- L21 TiRu2Ge, (110) surface, 8.5 Å slab: r2SCAN+SOC work function 4.3 eV
- Zr2Cu2GeSiP2 [P-4m2], neutral P-on-Ge antisite, vs. pure elements, 32 atoms/cell: r2SCAN+SOC (remark: doubtful) defect formation energy -0.5 eV
- La2Ni2Zn [Immm], (100) surface, 4.3 Å slab: r2SCAN density of states within about 0.2 eV of the Fermi level 1.169 states/eV per atom
- Sc2MnRh3 [Cmmm]: MACE-MPA-0 (machine-learned potential) (remark: without LO-TO splitting) top optical phonon 240 cm⁻¹
- Ga6NAs4Sb [Cm], neutral interstitial H atom, vs. pure elements, 36 atoms/cell: HSE06 (remark: doubtful: it includes the strain energy of another functional's geometry) defect formation energy -0.4 eV
- PtBi2Se [R-3m], Cl substituting for Se, 1/7 substitution: r2SCAN (remark: doubtful) substitution energy -0.9 eV
- Ti4Cu2O [Fd-3m], Nb substituting for Cu, 1 in 8: HSE06 density of states within about 0.4 eV of the Fermi level 0.359 states/eV per atom, spin polarisation near the Fermi level -2.27 %, net spin moment of the cell 7.334 μB, largest spin moment on one atom 0.566 μB
- MoNiB2 [Pnma], (001) surface, 13.4 Å slab: PBEsol calculated band gap 0.0 eV
- Hf3Se4Te2 [C2/m]: rVV10 energy of formation -1.1 eV per atom
- Zr2SeTe2S [Cm]: vdW-DF-cx density of states within about 0.4 eV of the Fermi level 0.201 states/eV per atom
- V3TeSe5 [Cm]: rev-vdW-DF2 energy of formation -0.7 eV per atom
- Cr3B2 [P4/mbm], (101) surface, 6.3 Å slab: PBEsol (remark: doubtful) calculated band gap 0.0 eV [measured: bulk Cr3B2 (phase not stated): band gap = 0 eV (metallic, no gap)]
- Rb2LiVS4 [Fddd], (010) surface, 13.0 Å film: PBEsol calculated band gap 1.2 eV
- ScZrRh6 [P4/mmm], neutral Rh vacancy defect (site 2 of 2), 32 atoms/cell: r2SCAN density of states within about 0.4 eV of the Fermi level 0.891 states/eV per atom
- MoVPt2Se8 [P2], neutral Se vacancy defect (site 2 of 4), 24 atoms/cell: PBEsol+DMFT largest lasting moment of a d shell in the paramagnet 0.508 μB, largest instantaneous moment of a d shell 1.902 μB
- Ta5Mo4Pt [P4/mmm], (110) surface, 9.1 Å slab: r2SCAN+SOC (remark: doubtful: it includes the strain energy of another functional's geometry) surface energy 2.7 J/m²